Simulation summary

We ran GGA-PBEsol on monoclinic MgLa$_{2}$Y [C2/m] (remark: doubtful: it relaxed to a cell whose proportions differ from the given one's by over 8%) and found that its electronic density of states near the Fermi level (within about 0.2 eV) is 1.195 states/eV per atom, its shear modulus (VRH average) is 21.11 GPa, its Young's modulus (Voigt–Reuss–Hill average) is 52.53 GPa, its C11 is 58.17 GPa, its C12 is 14.48 GPa and its C13 is 29.69 GPa.
We ran r²SCAN on I substituting for Te in Cd5S2Se2Te [Cm] (1 in 4) (remark: doubtful) and found that its substitutional energy is 0.6 eV.
We ran GGA-PBEsol on a (0 1 0)-oriented surface of orthorhombic LaNiAu$_{2}$ [Cmcm] (14.6 Å film) and found that its workfunction is 2.7 eV.
When the (110) surface of TiNbMnRu [F-43m] (4.3 Å film) is calculated with DFT-LDA (remark: doubtful: it includes the strain energy of another functional's geometry), the surface energy γ is 3.0 J/m^2.